Simulation summary

PF2O* → PF2* + O* on Ir(111) by rev-vdW-DF2 -> O-P distance in the transition state (breaking bond) 2.06 Å, magnitude of the transition state's imaginary frequency (rigid slab) 354 cm-1, net Bader charge on the adsorbate in the transition state -0.45 e, zero-point correction to the forward barrier -0.06 eV